Calculated properties

DFT-LDA predicts that Zn₂Ni₃As [R-3m] has an enthalpy of formation of -0.18 eV per atom.
DFT (PBEsol) predicts that AuMnSb [P4/nmm] (remark: not the ground state) has an enthalpy of formation of 0.30 eV per atom.
r2SCAN meta-GGA gives K2ZnZrS4 [P2/m] an enthalpy of formation of -1.47 eV per atom.
r2SCAN meta-GGA predicts that BaPtSi₃ [I4mm] has an enthalpy of formation of -0.64 eV per atom.